We ran r2SCAN on a Ru atom occupying a La lattice site in rhombohedral lanthanum aluminum oxide (R3̄c) and found that its Bader charge on Ru for defect charge state q = +1 is 1.66 e, its Bader charge on Ru for defect charge state q = 0 is 1.41 e, its Bader charge on Ru for defect charge state q = -1 is 1.02 e, its Bader charge on Ru for defect charge state q = -2 is 0.79 e and its Bader charge on Ru for defect charge state q = -3 is 0.27 e.

We ran r2SCAN on interstitial Ru in orthorhombic lead zirconium oxide (PbZrO₃) (Pbam) and found that its Bader charge on Ru for defect charge state q = +5 is 1.55 e, its Bader charge on Ru for defect charge state q = +2 is 0.70 e, its Bader charge on Ru for defect charge state q = +1 is 0.52 e, its Bader charge on Ru for defect charge state q = 0 is 0.31 e, its Bader charge on Ru for defect charge state q = -2 is -0.36 e and its Bader charge on Ru for defect charge state q = -4 is -0.39 e.